{"compound": "monoclinic gallium oxide", "system": "silicon substituting for oxygen (SiO), 1×10²⁰ cm⁻³ neutral defects, Si relaxed away from the ideal threefold O position shared by two Ga-centered tetrahedra", "method": "PBEsol (partly with r2SCAN force constants) + T-matrix and Boltzmann transport", "remark": "the same calculation in r2SCAN missed its lab check; the longest shear waves are probably too slow", "mean phonon-defect scattering rate τ⁻¹ at 1 THz from the mass perturbation VM alone [ns⁻¹]": 0.0026}
{"compound": "ZnInGaO4", "space_group": "R3m", "system": "Be on Ga's site, ordered model, charge +1, no free-carrier scattering, 1e20 defects/cm³", "method": "HSE06 (partly with r2SCAN force constants) + T-matrix and Boltzmann transport", "remark": "the same calculation in r2SCAN missed its lab check on dopants that give free carriers; the real, disordered material conducts heat much less well", "mean phonon-defect scattering rate τ⁻¹ at 0.5 THz from the mass perturbation VM alone [ns⁻¹]": 0.0041, "mean phonon-defect scattering rate τ⁻¹ at 1 THz from the mass perturbation VM alone [ns⁻¹]": 0.063, "mean phonon-defect scattering rate τ⁻¹ at 1.5 THz from the mass perturbation VM alone [ns⁻¹]": 0.34, "mean phonon-defect scattering rate τ⁻¹ at 2 THz from the mass perturbation VM alone [ns⁻¹]": 0.80, "mean phonon-defect scattering rate τ⁻¹ at 3 THz from the mass perturbation VM alone [ns⁻¹]": 1.1, "mean phonon-defect scattering rate τ⁻¹ at 4 THz from the mass perturbation VM alone [ns⁻¹]": 3.6}
{"compound": "aluminum nitride (AlN)", "system": "gold substituting for aluminum (AuAl), 1×10^20 uncharged defects per cm³, each with 2 unpaired electrons", "method": "r2SCAN + T-matrix and Boltzmann transport", "remark": "this method missed its lab check; leaves out scattering by the defect's spin or reorientation; rough, as its electronic state depends on the k-points", "mean phonon-defect scattering rate τ⁻¹ at 2 THz from the mass perturbation VM alone [ns⁻¹]": 8.9, "mean phonon-defect scattering rate τ⁻¹ at 3 THz from the mass perturbation VM alone [ns⁻¹]": 180, "mean phonon-defect scattering rate τ⁻¹ at 4 THz from the mass perturbation VM alone [ns⁻¹]": 510, "mean phonon-defect scattering rate τ⁻¹ at 6 THz from the mass perturbation VM alone [ns⁻¹]": 84, "mean phonon-defect scattering rate τ⁻¹ at 8 THz from the mass perturbation VM alone [ns⁻¹]": 56, "mean phonon-defect scattering rate τ⁻¹ at 12 THz from the mass perturbation VM alone [ns⁻¹]": 76}
{"compound": "4H-silicon carbide", "space_group": "P63mc", "system": "chlorine substituting for carbon (ClC), 4H, on C(h), q = 0, 2S = 1, n_def = 1 × 10^20 cm^-3", "method": "PBEsol (partly with r2SCAN force constants) + T-matrix and Boltzmann transport", "remark": "the same calculation in r2SCAN missed its lab check; leaves out scattering by the defect's spin or reorientation; from a small supercell, whose images affect the defect strongly", "mean phonon-defect scattering rate τ⁻¹ at 2 THz from the mass perturbation VM alone [ns⁻¹]": 0.060, "mean phonon-defect scattering rate τ⁻¹ at 3 THz from the mass perturbation VM alone [ns⁻¹]": 0.33, "mean phonon-defect scattering rate τ⁻¹ at 4 THz from the mass perturbation VM alone [ns⁻¹]": 1.2, "mean phonon-defect scattering rate τ⁻¹ at 6 THz from the mass perturbation VM alone [ns⁻¹]": 11, "mean phonon-defect scattering rate τ⁻¹ at 8 THz from the mass perturbation VM alone [ns⁻¹]": 48, "mean phonon-defect scattering rate τ⁻¹ at 12 THz from the mass perturbation VM alone [ns⁻¹]": 21}
{"compound": "bixbyite In2O3", "space_group": "Ia-3", "system": "Mn on In's site, C2-symmetric In site, charge +1, 3 unpaired electrons, no free-carrier scattering, 1e20 defects/cm³", "method": "r2SCAN + T-matrix and Boltzmann transport", "remark": "this method missed its lab check on dopants that give free carriers; leaves out scattering by the defect's spin or reorientation", "mean phonon-defect scattering rate τ⁻¹ at 0.5 THz from the mass perturbation VM alone [ns⁻¹]": 0.0042, "mean phonon-defect scattering rate τ⁻¹ at 1 THz from the mass perturbation VM alone [ns⁻¹]": 0.064, "mean phonon-defect scattering rate τ⁻¹ at 1.5 THz from the mass perturbation VM alone [ns⁻¹]": 0.32, "mean phonon-defect scattering rate τ⁻¹ at 2 THz from the mass perturbation VM alone [ns⁻¹]": 1.0, "mean phonon-defect scattering rate τ⁻¹ at 3 THz from the mass perturbation VM alone [ns⁻¹]": 5.5, "mean phonon-defect scattering rate τ⁻¹ at 4 THz from the mass perturbation VM alone [ns⁻¹]": 22}
{"compound": "zincblende Ge0.5Si0.5", "system": "chromium substituting for germanium (CrGe), ordered structure, charge state -1, 3 unpaired electrons, free-carrier scattering neglected, defect concentration 1 × 10²⁰ cm⁻³", "method": "HSE06 (partly with r2SCAN force constants) + T-matrix and Boltzmann transport", "remark": "the same calculation in r2SCAN missed its lab check on dopants that give free carriers; leaves out scattering by the defect's spin or reorientation; rough, as its electronic state depends on the k-points; the real, disordered material conducts heat much less well; rough, as an atom is too loosely held to be harmonic", "mean phonon-defect scattering rate τ⁻¹ at 0.5 THz from the mass perturbation VM alone [ns⁻¹]": 0.00076, "mean phonon-defect scattering rate τ⁻¹ at 1 THz from the mass perturbation VM alone [ns⁻¹]": 0.013, "mean phonon-defect scattering rate τ⁻¹ at 1.5 THz from the mass perturbation VM alone [ns⁻¹]": 0.071, "mean phonon-defect scattering rate τ⁻¹ at 2 THz from the mass perturbation VM alone [ns⁻¹]": 0.28, "mean phonon-defect scattering rate τ⁻¹ at 3 THz from the mass perturbation VM alone [ns⁻¹]": 3.6, "mean phonon-defect scattering rate τ⁻¹ at 4 THz from the mass perturbation VM alone [ns⁻¹]": 10}
{"compound": "cubic diamond (carbon)", "system": "substitutional molybdenum atom (MoC), 1×10²⁰ cm⁻³ defects in the +2 charge state, Mo displaced from the lattice site on relaxation, without phonon–carrier scattering", "method": "HSE06 (partly with r2SCAN force constants) + T-matrix and Boltzmann transport", "remark": "the same calculation in r2SCAN missed its lab check on dopants that give free carriers; from a small supercell, whose images affect the defect strongly", "mean phonon-defect scattering rate τ⁻¹ at 4 THz from the mass perturbation VM alone [ns⁻¹]": 3.1, "mean phonon-defect scattering rate τ⁻¹ at 6 THz from the mass perturbation VM alone [ns⁻¹]": 35, "mean phonon-defect scattering rate τ⁻¹ at 8 THz from the mass perturbation VM alone [ns⁻¹]": 540, "mean phonon-defect scattering rate τ⁻¹ at 12 THz from the mass perturbation VM alone [ns⁻¹]": 150, "mean phonon-defect scattering rate τ⁻¹ at 16 THz from the mass perturbation VM alone [ns⁻¹]": 67, "mean phonon-defect scattering rate τ⁻¹ at 24 THz from the mass perturbation VM alone [ns⁻¹]": 75}